First-principles data

With r2SCAN meta-GGA, we obtain for a (110)-oriented surface of AuMg2Pd3 (space group P4/mmm, tetragonal) a surface formation energy of 1.15 J/m^2.

With r2SCAN meta-GGA, we obtain for a (10-13)-oriented surface of HgInLu (space group P63mc, hexagonal) a surface formation energy of 1.09 J/m^2.

Calculations on a (110)-oriented surface of In4LiSr (space group Immm, orthorhombic) with r2SCAN meta-GGA (remark: perhaps lowered by a distortion) yield a surface formation energy of 0.60 J/m^2.

Calculations on a (11-23)-oriented surface of SeTe3Zn4 (space group R3m, rhombohedral) with r2SCAN meta-GGA yield a surface formation energy of 0.42 J/m^2.

Calculations on a (2-1-16)-oriented surface of N6Sc8Ti (space group R-3, rhombohedral) with r2SCAN meta-GGA yield a surface formation energy of 1.35 J/m^2.

With r2SCAN meta-GGA, we obtain for a (100)-oriented surface of InPt4Sc3 (space group Pmma, orthorhombic) a surface formation energy of 1.19 J/m^2.

Calculations on a (110)-oriented surface of α-perfluoromethane with r2SCAN+rVV10 yield a surface formation energy of 0.09 J/m^2.

Calculations on a (104)-oriented surface of AgAsO2 (space group Pbca, orthorhombic) with r2SCAN meta-GGA (remark: perhaps lowered by a distortion) yield a surface formation energy of 0.19 J/m^2.